DFT results

Calculations on RbYAl8 [C2/m] (+1% biaxial strain in the (010) plane) with DFT (LDA) yield a d_max from Rb to its first coordination shell of 4.317 Å and a lattice strain perpendicular to the (010) planes of -0.858 %.